DFT results

According to DFT-r2SCAN, the (42-61) twin boundary in WC-type TaN (remark: not checked against measurements) has an ideal work of separation referenced to relaxed pristine surfaces of 3.67 J/m2 and a work of separation of the perfect crystal along the grain boundary planes of 6.66 J/m2.